{"formula": "hydroxylated wurtzite ZnO(0001), with 5.6 bridging OH per nm²", "case": "surface Zn atom (bonded to 4 O; 1.3 Å below the adsorbate-free surface's top heavy atom; Zn-O 1.93 to 2.02 Å) beside reacted SiH4 (split into SiH3 (on O) and H (on Zn)), coverage 0.92 per nm²", "xc": "HSE06 ΔSCF on r²SCAN+rVV10 geometries", "remark": "its lab check passed, but had no case like this; the slab has an unscreened polarization field; the slab's own field lowers the top's lines by roughly 0.2 eV against the substrate's; its calibration, in a metal, may not carry over; other products may be lower", "Zn 2p3/2 BE (vs. E_vac of the adsorbate-free surface, one-point calibration to experiment) [eV]": 1024.10}
{"formula": "Ti3SiC2", "sg": "P63/mmc", "case": "O trapped at a vacancy of C", "xc": "DFT-r2SCAN", "remark": "not checked against measurements; the lowest interstitial has a host atom off its site, which may take a high barrier to reach", "log10 of the vacancy-to-host-atom ratio at which half of the oxygen is trapped at 100 °C": -46.2, "log10 of the vacancy-to-host-atom ratio at which half of the oxygen is trapped at 400 °C": -25.6, "log10 of the vacancy-to-host-atom ratio at which half of the oxygen is trapped at 800 °C": -16.0}
{"formula": "initially bare Ir(100), after adsorbing 3.4 I per nm²", "case": "reaction HI(g) → I(surface) + 1/2 H2(g), 1.18 nm² cell", "xc": "RPBE//r²SCAN+rVV10", "remark": "r2SCAN+rVV10 missed its lab check", "integral reaction energy at this coverage, averaged from zero coverage [eV]": -1.64}
{"formula": "5-atom Zn cluster on a free-standing MoS2 monolayer with 1/16 of the top-layer S atoms removed", "case": "lowest-energy flat-lying configuration", "xc": "r²SCAN+rVV10", "remark": "the flat form isn't level", "shortest intracluster Zn–Zn distance [angstrom]": 2.36, "shortest interatomic distance to S in the surface [angstrom]": 2.52, "overall charge state of the cluster from Bader charge analysis [e]": 1.26, "cluster net spin magnetic moment from Hirshfeld analysis [μ_B]": 0.5, "E_adh (vs. isolated cluster at its as-adsorbed geometry, positive if bound) [eV]": 3.81}
{"formula": "silicon (100) surface in the 2×1 reconstruction with one chlorine atom bonded to each dimer atom", "case": "C atom (bonded to 2 H and 2 C; one of 2 alike) of intact adsorbed BuNH2, areal coverage of 0.85 per square nanometer", "xc": "HSE06 ΔSCF on r²SCAN+rVV10 geometries", "remark": "not checked against measurements", "core-level C 1s binding-energy shift (relative to C bonded to 2 H and 2 C in gaseous BuNH2, a mean over 2 such atoms) [eV]": 0.35}
{"formula": "TaF5(a) → TaF4(a) + F(a) on Al-terminated Al3Ta(110) predosed to a coverage of 17.9 Ta atoms/nm²", "case": "supercell area of 1.4 nm²", "xc": "harmonic transition-state theory on rev-vdW-DF2", "remark": "this method missed its lab check on clean surfaces' barriers; may be too fast, as any rise to the separated fragments isn't counted", "log₁₀ of the surface reaction probability per collision from the gas phase at 300 °C": 0.0}
{"formula": "a-InGaO (In:Ga = 1:5)", "case": "O atom (of a hydroxyl; neighbours Ga at 2.02 Å (which has 5 O), In at 2.11 Å (5 O); H at 0.979 Å; 0.98 Å from the defect) at interstitial H (charge -1; as a hydroxyl; nearest metals Ga at 2.4 Å, Ga at 2.5 Å, In at 2.6 Å, Ga at 3.0 Å and Ga at 3.1 Å)", "xc": "DFT-r2SCAN", "remark": "such values missed their lab check; a learned potential made the glass; metals trap two of the electrons, and in HSE06 such forms are almost never as stable as charge +1", "C_Q (e²qQ/h) of ¹⁷O [MHz]": 6.43, "η (EFG)": 0.60}
{"formula": "bare (111) slab of bixbyite-phase Y2O3", "case": "Cl atom (bonded to 3 Y of the surface) of reacted SiMe3Cl (split into C3H9Si (on O and Y) and Cl (on Y)), areal coverage of 0.52 per square nanometer", "xc": "r²SCAN+rVV10", "remark": "other products may be lower", "closest Cl–Y contact distance to the surface [angstrom]": 2.89, "length of the longest bond from chlorine to surface yttrium [angstrom]": 3.00, "height h above the top non-H atom of the adsorbate-free slab [angstrom]": 0.9}
{"formula": "Co(acac)2-based thermal ALD of cobalt on cobalt (0001) with B2H6 as the reactant gas", "case": "doses: 10 Pa for 2 s then 100 Pa for 10 s, with 5 s purges, acac: acetylacetonate", "xc": "a mean-field microkinetic model on r²SCAN+rVV10//rev-vdW-DF2 (worse than guessing on published processes)", "remark": "this model missed its lab check; the model has no sink for the precursor's carbon, so any that stays limits growth; the precursor may be bound too weakly, as this method favours another spin; saturation is unsure, as dense layers rebuild the surface; no growth of Co, with solid B favoured; that may be false, as this functional puts deposition too far uphill", "net Co deposition per ALD cycle at 200 °C [atoms/nm²]": 0.00, "net Co deposition per ALD cycle at 300 °C [atoms/nm²]": 0.00, "net Co deposition per ALD cycle at 400 °C [atoms/nm²]": 0.00}
{"formula": "α-alumina", "sg": "R-3c", "case": "As dopant on an O site, total magnetic moment 1 μB for q = 0 and 0 μB for q = -1", "xc": "DFT-HSE06", "remark": "such values missed their lab check", "ΔE_rel at q = 0, initial geometry q = -1 [eV]": 1.16, "mean number of phonons emitted (Huang–Rhys factor) on relaxing in charge state 0 from the charge -1 geometry": 16, "effective phonon energy ħΩ in charge state 0, along the 0/-1 configuration coordinate [meV]": 62, "ΔE_rel at q = -1, initial geometry q = 0 [eV]": 1.18, "mean number of phonons emitted (Huang–Rhys factor) on relaxing in charge state -1 from the charge 0 geometry": 16, "effective phonon energy ħΩ in charge state -1, along the 0/-1 configuration coordinate [meV]": 64}
{"formula": "oxygen vacancy near the a-La2O3/a-HfO2 interface", "case": "4-coordinated site (all La) in amorphous La2O3, 4.5 Å away from interface 2", "xc": "HISS", "remark": "one site in one model; not converged with the cell's size; a lower structure may be missing; the same calculation in HSE06 missed its lab check", "Et − Ev (+2/+1), a-La2O3 [eV]": 3.64}
{"formula": "cubic diamond (carbon)", "case": "complex of Be on a lattice site and As on a lattice site, charge 0, spin 1/2, about C3v symmetry, nucleus: As with 3 C at 1.80 Å and 1 Be at 1.89 Å, part of the defect and with the most spin", "xc": "r²SCAN on HSE06 geometries", "⁷⁵As nuclear quadrupole coupling constant [MHz]": -84.6, "local spin population from Voronoi analysis [electrons]": 0.219}
{"formula": "wurtzite AlN", "sg": "P63mc", "case": "Si on Al's site next to Y on Al's site, in its lowest form at each charge", "xc": "DFT-HSE06", "remark": "not checked against measurements", "hydrostatic strain-induced shift in formation energy for charge state q = -1 at ΔV/V = -1.5%, with EF at the valence band maximum [meV]": 273, "hydrostatic strain-induced shift in formation energy for charge state q = -1 at ΔV/V = +1.5%, with EF at the valence band maximum [meV]": -275, "strain-induced shift in formation energy under -2% in-plane biaxial strain on (001), q = -1, EF = E_VBM [meV]": 662, "strain-induced shift in formation energy under +2% in-plane biaxial strain on (001), q = -1, EF = E_VBM [meV]": -841, "change in defect formation energy at -1% strain under uniaxial stress along [100] for charge state -1, most favorable orientation, Fermi level at the VBM [meV]": 78, "change in defect formation energy at +1% strain under uniaxial stress along [100] for charge state -1, most favorable orientation, Fermi level at the VBM [meV]": -180}
{"formula": "polar Pca2_1 Hf0.5Zr0.5O2(001) slab between the (110) faces of two molybdenum electrodes shorted together", "case": "8 cation planes thick, ordered alloy, bcc Mo strained to fit the film, abrupt single-domain model, polarization counted from cubic fluorite, with Ti in place of the metal of the electrode's first plane at its top interface, at the bottom electrode", "xc": "PBEsol with a finer k-mesh on r²SCAN+rVV10 geometries", "remark": "the same calculation in r2SCAN+rVV10 missed its lab check; a band edge is near the Fermi level in r2SCAN+rVV10, so carriers may spill into the film; electrons in the film probably pin an interface's barrier; includes any change in the interface's bonding", "change in electron Schottky barrier height on polarization reversal (P away from minus toward the electrode) [eV]": -0.16}
{"formula": "adatom of sulfur on the RhAl(110) surface terminated by a mixed aluminum–rhodium layer", "case": "S coverage 1.3 atoms/nm², lowest-energy site", "xc": "RPBE on rescaled rev-vdW-DF2 geometries", "remark": "the same calculation in rev-vdW-DF2 missed its lab check on pure metals", "energy of adsorption per S atom from H2S gas with release of H2 gas (negative for an exothermic process) [eV]": -1.11}
{"formula": "monoclinic HfO2(-111) hydroxylated to 2.3 terminal OH/nm² and 2.3 bridging OH/nm²", "case": "reaction O-H* + BBr3 → O-BBr2* + HBr (first ligand exchange), cell area 1.31 nm²", "xc": "r²SCAN+rVV10", "remark": "the saddle covers only a later part of the step", "TS bond length of the new H-Br bond [angstrom]": 2.06, "TS bond length of the new B-O bond [angstrom]": 1.32, "TS bond length of the scissile O-H bond [angstrom]": 1.01, "TS bond length of the scissile B-Br bond [angstrom]": 2.77}
{"formula": "Pca2₁ ZrO2", "case": "(011) film at +3% in-plane biaxial strain, single-domain switching via the tetragonal structure", "xc": "r²SCAN+rVV10", "remark": "not checked against measurements; the tetragonal structure is distorted", "energy barrier for polarization reversal [meV per formula unit]": 36.8, "c-axis spontaneous polarization, half the polarization change on switching [μC/cm²]": 43.4, "spontaneous polarization Ps perpendicular to the film plane [μC/cm²]": 29.8}
{"formula": "the reaction AlH(CH3)2* → Al(CH3)2* + H* on Al/Ir-terminated IrAl(110) precovered with 7.8 Cl per nm²", "case": "1.02 nm² cell", "xc": "RPBE//rev-vdW-DF2", "remark": "the saddle has no imaginary mode on a rigid slab; the layer rearranges into a higher form than its reference, and a lower one may exist; the saddle is mainly another motion than the bond's breaking", "reverse reaction barrier with respect to separately adsorbed products [eV]": 1.09}
{"formula": "bare Mo(110)", "case": "one impact of a neutral 50 eV Ar atom, incident at 75° from the normal, on a line that passes 1.79 Å from Mo at the top and 1.24 Å from Mo at the top, slab at 0 K, depths below the host's highest atom, negative above it", "xc": "r²SCAN molecular dynamics", "remark": "one trajectory, not a mean", "PE gain (t = 25.9 fs) [eV]": 0.05, "PE gain (t = 30.1 fs) [eV]": 0.13, "PE gain (t = 61.4 fs) [eV]": 2.96, "PE gain (t = 94 fs) [eV]": 1.56, "PE gain (t = 128 fs) [eV]": 0.77, "PE gain (t = 161.9 fs) [eV]": 0.56}
{"formula": "zinc-blende ZnSe", "case": "Ge dopant on a Zn site, net charge +2 per defect, number density 1 x 10^20/cm^3, scattering by free charge carriers excluded", "xc": "PBEsol (partly with r²SCAN force constants) + T-matrix and Boltzmann transport", "remark": "the same calculation in r2SCAN missed its lab check on dopants that give free carriers; the change in the bonds probably reaches beyond the atoms calculated", "average defect scattering rate of 0.5 THz phonons from mass contrast alone [ns⁻¹]": 0.00025, "average defect scattering rate of 1 THz phonons from mass contrast alone [ns⁻¹]": 0.0063, "average defect scattering rate of 1.5 THz phonons from mass contrast alone [ns⁻¹]": 0.091, "average defect scattering rate of 2 THz phonons from mass contrast alone [ns⁻¹]": 0.56, "average defect scattering rate of 3 THz phonons from mass contrast alone [ns⁻¹]": 0.35}
{"formula": "amorphous SiO2 surface at a coverage of 4.1 Si-CH3 groups per nm²", "case": "N atom (bonded to O and Si of the surface) of adsorbed atomic N, areal coverage of 0.69 per square nanometer", "xc": "PBEsol ΔSCF on r²SCAN+rVV10 geometries", "remark": "its lab check passed, but had no case like this; one small patch, and a learned potential made the glass; at best metastable, as a reacted form is lower; a bond of the surface opens; less sure, as electrons probably drifted into a level that the hole pulls down; about the mean of a spin-split line", "N 1s BE (vs. E_vac of the adsorbate-free surface, one-point calibration to experiment) [eV]": 404.34}
{"formula": "a-GaZnO (Ga:Zn = 1:5)", "case": "O atom (bonded to 2 Ga and 1 Zn; 2.66 Å from the defect) at interstitial H (charge -1; as H on metal; nearest metals Zn at 1.6 Å, Ga at 1.7 Å, Ga at 3.1 Å, Zn at 3.2 Å and Zn at 3.4 Å)", "xc": "LAK on r²SCAN geometries", "remark": "such values missed their lab check; a learned potential made the glass; usually not the lowest form at this charge; the sign means little, as η is near 1", "C_Q (e²qQ/h) of ¹⁷O [MHz]": 4.43}
{"formula": "β-Si3N4(0001) with 6.0 NH2 and 6.0 NH per nm²", "case": "band of the Si-N stretch of NH2 bonded to Si (mixed with the motion of the slab's own bonds; 6 modes per cell) at the reacting site before the step N-MoF5* + N2H4 → N-MoF4(NHNH2)* + HF (earlier: MoF6 binds at N-H and loses F as HF; one surface proton had also moved), 1.5 nm² cell", "xc": "r²SCAN+rVV10", "⟨d⟩ of the stretching bonds [angstrom]": 1.713, "k∥ (Cartesian, interatomic, along the bond) [eV/Å²]": 21.9}
{"formula": "amorphous 1:2:1 indium-gallium-zinc oxide", "case": "O atom (bonded to 2 In and 1 Zn; 3.32 Å from the defect) at an O vacancy holding one H (charge +1; as H on metal; the missing O was bonded to 2 In and 1 Ga; nearest metals Ga at 1.9 Å, In at 2.3 Å, In at 2.3 Å, Zn at 3.0 Å and In at 3.7 Å)", "xc": "DFT-r2SCAN", "remark": "not checked against measurements; a learned potential made the glass; without the cell's charged background, about 0.2 eV higher per unit of positive charge; with the core hole its sign may differ", "O 1s binding energy shift without final-state effects, relative to the O average in the defect-free film [eV]": -0.39, "defect-induced initial-state shift in the O 1s binding energy of the same atom [eV]": 0.19}